With HSE06, we obtain for Sn₃Pb₂Si₃ [Amm2] a calculated band gap of 0.00 eV.